First-principles data

TiMoC2 (space group P4/mmm), on the lattice of TiZrC2; PET-OMAD-S (machine-learned potential); elastic tensor component C$_{44}$ 121.4 GPa; polycrystalline Poisson's ratio ν (Hill average) 0.235; polycrystalline longitudinal sound velocity 7.200 km/s; isotropic aggregate V$_S$ 4.236 km/s; Θ$_D$ (elastic) 620.8 K
InY$_5$N$_6$ (space group C2/m); GGA-PBEsol; mean Y-site bond distance (CN = 6) 2.409 angstrom
TaNbC2 (space group P-6m2); GGA-PBE; orientationally averaged ρλ figure of merit 7.225 10⁻¹⁶ Ω m²; ρ$_{0λ}$ within the basal plane 6.256 10⁻¹⁶ Ω m²; ρλ figure of merit for c-axis transport 10.47 10⁻¹⁶ Ω m²; polycrystalline Poisson's ratio ν (Hill average) 0.317; polycrystalline longitudinal sound velocity 6.408 km/s; isotropic aggregate V$_S$ 3.315 km/s
TiZrSr$_2$O$_6$ (space group I4/m), [100], [001] shear strain component = +3.6%; CHGNet 0.3.0 (machine-learned potential); ΔE vs. the undeformed cell 3.187 meV per atom; shearing stress (τ) 2.132 GPa